compound; symmetry; system; theory; result; experiment
As2S3; -; 2D sheet, uniaxially strained in-plane by +2%, normal to a shortest lattice vector, remaining dimensions unchanged; PBEsol+D3; ionization potential 5.60 eV; -
In3Al3N5P; P3m1, No. 156; under biaxial strain of +2.4% in the (0001) plane, other dimensions fixed; DFT-PBEsol; "density of states within about 0.4 eV of the Fermi level 0.131 states/eV per atom; mean in-plane stress, positive in tension 5.559 GPa"; -
HgZnS2; R3m; +2% biaxial strain in the (0001) plane; PET-OMat-S (machine-learned potential); "energy relative to the unstrained cell 6.007 meV/atom; mean in-plane stress, positive in tension 2.003 GPa"; -
rock salt HfN; -; -; DFT (r2SCAN); "elastic constant C44 130.6 GPa; Poisson's ratio (Hill average) 0.255; longitudinal speed of sound in a polycrystal 6.111 km/s; transverse speed of sound in a polycrystal 3.504 km/s; elastic Debye temperature 513.7 K"; C44 = 150 GPa (rock salt), Poisson's ratio = 0.25 (cubic), Debye temperature = 421 K (B1, calorimetric, computed per mole of metal atoms only, low-temperature specific heat)